| Compound | Space group | Functional | Result |
|---|---|---|---|
| NiRhSn | P4/nmm | DFT (r2SCAN) | first-neighbor distance r(Ni–Sn) 2.56 angstrom; first-neighbor distance r(Rh–Sn) 2.60 angstrom |
| B12BrH12K3 | R-3m | DFT (r2SCAN) | B/G 1.64; longitudinal sound velocity 4.32 km s⁻¹; transverse wave speed cT 2.50 km s⁻¹; average acoustic velocity 2.78 km s⁻¹; Debye temp. 368 K; κph,min 1.0 W/(m·K) |